In3NSb2 (space group I-4m2) was studied in DFT (PBEsol), where its density of states within about 0.4 eV of the Fermi energy equals 0.293 states/eV per atom.
A neutral N interstitial in BaSrRhGe (space group R3m) (28-atom cell) was studied in DFT (r2SCAN), where its density of states within about 0.4 eV of the Fermi energy equals 0.859 states/eV per atom.
Within BEEF-vdW, Hf substituting for Zr in ZrIr2In (space group P4/mmm) (1 in 8) is found to have a density of states within about 0.4 eV of the Fermi energy of 0.399 states/eV per atom.
The O_i^{0} defect in Sc2PBi (space group R-3m) (28-atom simulation cell) was studied in DFT (r2SCAN), where its density of states within about 0.4 eV of the Fermi energy equals 0.397 states/eV per atom.
Within hybrid DFT (HSE06), HfTi2C2N (space group P3m1) is found to have a density of states within about 0.4 eV of the Fermi energy of 0.160 states/eV per atom.
The v_Mo^{0} defect (site 1 of 3) in Mo3VS5Se3 (space group Pm) (24-atom simulation cell) was studied in DFT (r2SCAN), where its density of states within about 0.4 eV of the Fermi energy equals 0.429 states/eV per atom.
Within DFT (r2SCAN), La3PdPtGe4 (lanthanum palladium platinum germanide) (space group Cm) is found to have a density of states within about 0.4 eV of the Fermi energy of 0.489 states/eV per atom and a formation energy referenced to the C2/m phases of La3Pt2Ge4 and La3Pd2Ge4 of 0.794 meV atom⁻¹.
The N_O defect in GdSnO (gadolinium tin oxide) (space group P4/nmm) (substituted fraction x = 1/8) was studied in hybrid DFT (HSE06), where its density of states within about 0.4 eV of the Fermi energy equals 0.222 states/eV per atom, its spin polarization near EF equals 4.03 %, its total spin magnetic moment of the cell equals 55.92 μ_B and its maximum local spin moment equals 6.930 μ_B.
Within DFT-LDA, SrRh2B2N (space group I4/mmm) is found to have a density of states within about 0.4 eV of the Fermi energy of 0.302 states/eV per atom.
The V_Ir^{0} defect (next to 8 Al and 2 Pt) in intermetallic Ir2PtCuAl8 (space group P422) (24-atom simulation cell) was studied in DFT (PBEsol), where its density of states within about 0.4 eV of the Fermi energy equals 0.408 states/eV per atom.
Within hybrid DFT (HSE06), Pd substituting for Cu in IrRhCuSi (space group F-43m) (1 in 8) is found to have a density of states within about 0.4 eV of the Fermi energy of 0.290 states/eV per atom.
The Cd_Ag defect (next to 6 Ag and 6 Co) in intermetallic Co5Ag2Cu (space group P3m1) (12.5% Cd substitution) was studied in DFT (PBEsol), where its density of states within about 0.4 eV of the Fermi energy equals 0.878 states/eV per atom, its spin polarization near EF equals -58.33 %, its total spin magnetic moment of the cell equals 32.3 μ_B and its maximum local spin moment equals 1.720 μ_B.
TaZn (space group P4/nmm) was studied in DFT (PBEsol), where its density of states within about 0.4 eV of the Fermi energy equals 0.794 states/eV per atom.
Within hybrid DFT (HSE06), the Zn_Ag defect in Cr2AgS4 (chromium silver sulfide) (space group I41/amd) (substituted fraction x = 1/4) is found to have a density of states within about 0.4 eV of the Fermi energy of 0.252 states/eV per atom, a spin polarization near EF of 51.98 %, a total spin magnetic moment of the cell of 21.37 μ_B and a maximum local spin moment of 2.909 μ_B.
Within DFT (r2SCAN), the Cu_Mn^{0} defect in Cu2MnGaSe4 (copper manganese gallium selenide) (space group I-42m) (32-atom simulation cell) is found to have a density of states within about 0.4 eV of the Fermi energy of 0.443 states/eV per atom, a spin polarization near EF of 35.13 %, a total spin magnetic moment of the cell of 11.08 μ_B and a maximum local spin moment of 4.130 μ_B.
Within hybrid DFT (HSE06), In4Ga3As2Sb5 (space group P1) is found to have a density of states within about 0.4 eV of the Fermi energy of 0.438 states/eV per atom.
The N_B defect (9-fold site) in Ba2Pd5B4 (barium palladium boride) (space group C2/m) (substituted fraction x = 1/12) was studied in DFT (r2SCAN), where its density of states within about 0.4 eV of the Fermi energy equals 0.248 states/eV per atom.
The Ag_Rh defect (next to 8 Ti) in intermetallic Ti3MoRh2 (space group P-3m1) (substituted fraction x = 1/12) was studied in DFT (PBEsol), where its density of states within about 0.4 eV of the Fermi energy equals 0.596 states/eV per atom.
Within DFT (r2SCAN), a neutral Mo vacancy (site 3 of 3) in Nb3Mo9Al4 (space group P-4m2) (32-atom cell) is found to have a density of states within about 0.4 eV of the Fermi energy of 0.636 states/eV per atom.
The Sb_Ti defect in intermetallic Ti2Ag (space group I4/mmm) (substituted fraction x = 1/18) was studied in hybrid DFT (HSE06), where its density of states within about 0.4 eV of the Fermi energy equals 0.489 states/eV per atom.
The V_Ga^{0} defect (9-fold site) in intermetallic YPd6Ga4 (space group P-6m2) (33-atom simulation cell) was studied in HSE12, where its density of states within about 0.4 eV of the Fermi energy equals 0.307 states/eV per atom.
The Ta_Nb defect in Hf2Nb2VC5 (hafnium niobium vanadium carbide) (space group R-3m) (substituted fraction x = 1/8) was studied in r2SCAN+D3(BJ) (remark: doubtful: the cells may differ in a second way, such as a distortion that only some of them made, so their differences needn't come from the stated change), where its density of states within about 0.4 eV of the Fermi energy equals 0.263 states/eV per atom.
Within GFN1-xTB (tight binding), TaW3S4Se4 (space group Cm) is found to have a density of states within about 0.4 eV of the Fermi energy of 0.355 states/eV per atom.
The Pb_Ag defect in intermetallic Y2PdAg (space group Fm-3m) (12.5% Pb substitution) was studied in DFT-LDA, where its density of states within about 0.4 eV of the Fermi energy equals 0.712 states/eV per atom.